Gd-substituted Pbca HfO2 (antipolar orthorhombic), Gd/(all cations) = 6.25%, compensating O vacancy site fraction = 1.56%, clamped to the polar phase's (111) plane at +2% biaxial strain, in its own lowest orientation, one quasi-random Hf30Gd2O63 cell by DFT-r2SCAN (remark: not checked against measurements) -> energy relative to the polar orthorhombic Pca2_1 film -8.9 meV per formula unit
the aqueous cleavage of the Si-Br bond of Si(SiH3)3-Br (a cluster model of silicon after a halogen's etch) by water, no further explicit waters, etchant at 1 mol/L, direct path with no adduct by r²SCAN-D4/SMD//B3LYP-D4 (remark: this method missed its lab check; rough, as its top isn't a saddle) -> activation free energy at 25 °C (largest rise from the reactants or any earlier minimum) 110.9 kJ/mol, common logarithm of the transition-state theory (TST) rate per bond per second in pure water at 25 °C -6.6
reaction Ni(CH2CHCH2)* → Ni* + CH2CHCH2* on Si-terminated NiSi2(111) precovered with 15.6 Ni per nm², 1.15 nm² cell by harmonic transition-state theory on r²SCAN+rVV10//rev-vdW-DF2 (remark: the same calculation in rev-vdW-DF2 missed its lab check on clean surfaces' barriers; the saddle has no imaginary mode on a rigid slab; DFT didn't follow the whole path) -> log10(kf/s⁻¹) at 200 °C -0.3, log10(kf/s⁻¹) at 300 °C 1.8, log10(kf/s⁻¹) at 400 °C 3.3, log10(k_rev/s⁻¹) at 300 °C, per site at unit coverages 7.3
zinc-blende InAs [F-43m], interstitial Co by DFT-HSE06 (remark: a lower state may be missing; a further charge may be stable; this method missed its lab check) -> minimum stable charge q_min 0.00 e
a-In-Ga-O (cation ratio In:Ga = 1:5), Ga atom (neighbours O at 1.86, 1.91, 2.06 and 2.12 Å; H at 1.58 Å; nearest metal Ga at 3.17 Å; 1.58 Å from the defect) at an O vacancy holding one H (charge -1; as H on metal; the missing O was bonded to 3 Ga; nearest metals Ga at 1.6 Å, Ga at 1.8 Å, Ga at 2.5 Å, Ga at 3.4 Å and Ga at 3.6 Å) by LAK on r²SCAN geometries (remark: such values missed their lab check; a learned potential made the glass; metals trap two of the electrons, and in HSE06 such forms are almost never as stable as charge +1) -> ⁷¹Ga C_Q -17.7 MHz, quadrupolar asymmetry parameter ηQ 0.78
Ni2Si [Pnma], Y on Si's site, rich limits set by the pure elements or spontaneous vacancies, ignoring other compounds by DFT-r2SCAN (remark: not checked against measurements) -> defect formation energy of dissolved Y, Ni-rich chemical potentials, bulk Y reference 0.59 eV, defect formation energy of dissolved Y, Si-rich chemical potentials, bulk Y reference 2.17 eV
atomic Si on the stepped Ru(10-15) surface, 1.0 Si atoms/nm², most stable site by BEEF-vdW on rescaled rev-vdW-DF2 geometries (remark: the same calculation in rev-vdW-DF2 missed its lab check on pure metals) -> E_ads(Si) referenced to Si(s), negative if exothermic -1.89 eV
amorphous In-Ga oxide (In:Ga = 1:2), Ga atom (neighbours O at 1.84, 1.92, 1.96 and 2.21 Å; H at 1.58 Å; nearest metal Ga at 3.14 Å; 1.58 Å from the defect) at an O vacancy holding two H (charge 0; as two H on metals; the missing O was bonded to 2 In and 1 Ga; nearest metals Ga at 1.9 Å, Ga at 2.7 Å, In at 2.9 Å, Ga at 3.2 Å and In at 3.3 Å) by LAK on r²SCAN geometries (remark: such values missed their lab check; a learned potential made the glass) -> ⁷¹Ga C_Q -25.6 MHz, quadrupolar asymmetry parameter ηQ 0.36
breaking of the Mo-O bond in a cluster model of MoO3, MoO2(OH)-OMoO2OH, on reaction with HF2⁻ in the aqueous phase, no further explicit waters, etchant at 1 mol/L, a path on which the metal first binds the new group by LC-ωPBE-D3(BJ)/SMD//B3LYP-D4 (remark: this method missed its lab check; includes the metal's uptake of water; the metal may hold too few waters; with so few waters the separated reactants lie too high, so the etchant seems too reactive; forms with a further bridge, which can be much lower, were left out) -> G(reactant complex) − G(separated reactants) at 25 °C -16.7 kJ/mol, free energy of the Mo–F bond-forming transition state TS1 relative to the isolated reactants at 25 °C -1.6 kJ/mol, ΔG(INT) relative to isolated reactants (bond unbroken, new metal-bound group other than H₂O, T = 25 °C) -18.8 kJ/mol, Gibbs energy of the second transition state relative to the separated reactants (Mo-F forms, Mo-O breaks and H transfer, 25 °C) -7.9 kJ/mol, Gibbs energy ΔG of the post-reactive complex relative to the reactants at infinite separation (25 °C) -26.3 kJ/mol
aqueous oxidation of the Si-H bond of Si(OSiH3)(SiH3)2-H (a cluster model of silicon's native oxide) by H2O2 with NH3, 3 further explicit waters, etchant at 1 mol/L, its parts already together, multistep oxidation by ωB97M-V/SMD//B3LYP-D4 (remark: this method missed its lab check; probably too high, as this functional overestimates saddles with a long O-O bond) -> electronic part (gas phase) of the Gibbs activation barrier at 25 °C 32.2 kJ/mol, continuum solvation contribution to the Gibbs energy of activation at 25 °C -11.2 kJ/mol, ZPE contribution to ΔG‡ at 25 °C 3.8 kJ/mol, thermal enthalpy contribution to ΔG‡ at 25 °C -0.5 kJ/mol, −TΔS‡ at 25 °C 58.2 kJ/mol
α-cristobalite SiO2(101) with 4.9 single silanols per nm², band of the Si-O stretch of OH bonded to Mg and Si (one mode per cell) at the reacting site after the step O-SiMe3* + MgCp2 → O-Mg(C5H5)* + Si(C5H5)Me3 (earlier: SiMe3(NMe2) binds at O-H and loses NMe2 as HNMe2), 1.6 nm² cell by r²SCAN+rVV10 (remark: the product may have lower forms) -> average bond length for the stretching mode 1.667 Å, k∥ (Cartesian, interatomic, along the bond) 20.6 eV/Å²
a-In-Ga-O (cation ratio In:Ga = 3:1), O atom (bonded to 2 In and 1 Ga; 2.51 Å from the defect) at interstitial H (charge -1; as H on metal; nearest metals In at 2.0 Å, In at 2.1 Å, In at 2.1 Å, In at 2.4 Å and In at 4.0 Å) by LAK on r²SCAN geometries (remark: such values missed their lab check; a learned potential made the glass; usually not the lowest form at this charge) -> electric quadrupole coupling constant C_Q of the O-17 nucleus 5.46 MHz
bare Ti(0001) facet, reaction AlMe3 → AlMe2* + Me* (dissociative adsorption), 1.19 nm² cell by rev-vdW-DF2//r²SCAN+rVV10 (remark: r2SCAN+rVV10 missed its lab check on barriers; its electronic state is in doubt; r2SCAN+rVV10's magnetism here may be an artefact) -> forward reaction barrier from the adsorbed state 0.08 eV, transition-state energy relative to the separated reactants -2.45 eV
stibnite Sb2S3 [#62], hydrogen on the sulfur site, on the 4c site with 3 Sb neighbours at a mean 2.75 Å by r²SCAN+rVV10 -> distance between H and its nearest neighbor Sb in the +1 charge state 1.77 Å, Δr(H) from the lattice site, q = +1 0.76 Å, distance between H and its nearest neighbor Sb in the -1 charge state 1.74 Å, Δr(H) from the lattice site, q = -1 1.17 Å
H-decorated N vacancy close to the interface of Si2N2O on Si(001), 0.2 Å into the Si from interface 1 by HISS (remark: one site in one model; the defect moves or rebonds away from this site; includes a wider rearrangement of the stack; not checked against measurements) -> binding energy Eb referenced to an isolated H atom, positive for a bound state, with the defect charge unchanged at 0 3.13 eV, H binding energy with respect to the isolated atom, Fermi energy at the valence-band edge of Si (positive if binding is favourable) 2.32 eV, binding energy Eb with respect to a free H atom (EF at Si mid-gap, Eb > 0 if bound) 3.03 eV, energy gained on binding a free hydrogen atom when the Fermi level lies at the conduction band minimum of silicon 2.80 eV
ordered Hf0.5Zr0.5O2 [#7], tungsten–strontium complex (W_Hf–Sr_Hf), polar orthorhombic phase, Hf and Zr in alternate (001) planes, charge -2, spin 1, about C1 symmetry, nucleus: Hf with 7 O at 2.04 to 2.25 Å, 3.49 Å from the atom with the most spin by r²SCAN on HSE06 geometries -> spin-up minus spin-down electron count in the atom's Voronoi cell 0.004 electrons
2H-AlN, zirconium–calcium complex (Zr_Al–Ca_Al), charge -1, spin 1/2, about Cs symmetry, nucleus: Ca with 4 N at 2.19 to 2.26 Å, part of the defect, 3.23 Å from the atom with the most spin by r²SCAN on HSE06 geometries (remark: the isotropic part lacks core polarization) -> A_iso(⁴³Ca) 1.37 MHz, anisotropic ⁴³Ca hyperfine constant b (A∥ = a + 2b) -0.69 MHz
3C-SiC (F-43m) with V on 3.12% of the C sites (1.5×10²¹ cm⁻³), periodic array of neutral dopants, at the undoped r2SCAN lattice, site symmetry 3m, no spin-orbit coupling by LAK on r²SCAN geometries (remark: not checked against measurements; the conduction band edge is ill-defined) -> energy shift upon doping of the lowest majority-spin level of the split conduction band minimum -0.982 eV, spectral weight of the lowest majority-spin level of the split conduction band minimum 14 %, doping-induced shift of the second-lowest sublevel of the split conduction band edge (majority spin) -0.869 eV, spectral weight of level 2 (second-lowest in energy) of the split conduction band edge, majority spin 30 %, energy shift with doping of the third-lowest level split from the conduction band edge (majority spin) 0.471 eV, spectral weight of the third-lowest component of the split conduction band edge, spin majority 35 %
conversion of [Hf(C5H7O2)(OH)3(H2O)] to [Hf(C5H7O2)2(OH)2(H2O)] in water with uptake of C5H8O2 and release of H2O, ligand, in any protonation state: acetylacetonate by r²SCAN-D4/SMD//B3LYP-D4 with no outer waters (remark: not checked against measurements, and ωB97M-V/SMD's mean absolute error on binding constants is 9.3 log units) -> logarithmic equilibrium constant log K at 25 °C 5.2
Au solute at the Σ5(210)[001] STGB in bcc Mo, one solute atom per 0.89 nm² by DFT-r2SCAN (remark: this method missed its lab check) -> solute binding energy at the most stable site relative to a substitutional site in bulk Mo, negative if bound -1.36 eV
TaN [#187], free-standing (0001) nanofilm (thickness 0.72 nm), 5 atomic layers, both faces Ta-terminated, with 6.7 H atoms/nm² adsorbed in an ordered layer on the top face, 300 K, current along [11-20] by RPBE on rescaled r²SCAN geometries (remark: not checked against measurements; functionals differ widely on its moments) -> ballistic electrical conductance per unit width with a rigid -0.2 eV shift of the Fermi level 6.47 G₀/nm, ballistic electrical conductance per unit width with a rigid -0.1 eV shift of the Fermi level 5.60 G₀/nm, ballistic electrical conductance per unit width with a rigid +0.1 eV shift of the Fermi level 3.74 G₀/nm, ballistic electrical conductance per unit width with a rigid +0.2 eV shift of the Fermi level 3.11 G₀/nm
Ge(110) with top-site H termination (one H per top Ge atom) and 0.7 Cl per nm² substituted for H, 1.36 nm² cell by r²SCAN+rVV10 -> average Bader charge on added Cl atoms coordinated to 1 Ge -0.58 e, r(Cl-Ge), average bond length for added Cl atoms bonded to 1 Ge 2.206 Å
V_O with added H near the a-La2O3/a-SiO2 interface, 2.4 Å into the amorphous La2O3 from interface 1 by HISS (remark: one site in one model; the glass itself may hold the carrier; the same calculation in HSE06 missed its lab check) -> thermodynamic charge-state transition energy (+1/0) measured from the valence band top of amorphous La2O3 4.58 eV
bare Co(0001), B atom (in B2H5; bonded to 3 H and B, and to 3 Co of the surface) of the adsorbed product of the step B2H6 → H* + B2H5* (B2H6 dissociates at its B-H bond), coverage 1.19 per nm² by r²SCAN ΔSCF on r²SCAN+rVV10 geometries (remark: not checked against measurements; the product may have lower forms) -> vacuum-referenced B 1s binding-energy shift (work function of the adsorbate-free surface added) vs. gas-phase B2H6 (B bonded to 4 H and B) -2.30 eV, ΔBE_initial(B 1s) vs B bonded to 4 H and B in gas-phase B2H6 (adsorbate-free surface WF added) 1.60 eV, final-state part of ΔBE(B 1s) vs. B bonded to 4 H and B in B2H6(g) (work function Φ of the adsorbate-free surface added) -3.90 eV